C₁₀H₁₆N₆S in No. 2 | r²SCAN+rVV10 | heat of formation -0.03 eV per atom
MgPt₅Si in No. 123 | r²SCAN | heat of formation -0.69 eV per atom
NiPd4AlAs in P4/mmm | r²SCAN | heat of formation -0.52 eV per atom
Ca₄Cu₃Ge in No. 25 | r²SCAN | heat of formation -0.26 eV per atom
Mg₄Pt₂In₅ in No. 10 | r²SCAN | heat of formation -0.41 eV per atom
SnNTe in No. 14 | r²SCAN+rVV10 | heat of formation -0.13 eV per atom
CaLa₂NpN₄ in No. 42 | r²SCAN | heat of formation -1.49 eV per atom
Fe₁₄NiIr in No. 65 | r²SCAN | heat of formation -0.06 eV per atom
Ca₂InRhO₆ in No. 14 | r²SCAN | heat of formation -2.05 eV per atom
Sc6AsSe3 in P21/m | r²SCAN | heat of formation -1.35 eV per atom
Sc₂MgZr₂ in No. 164 | r²SCAN | heat of formation 0.01 eV per atom
Y₁₂Ru₃In₂ in No. 139 | r²SCAN | heat of formation -0.38 eV per atom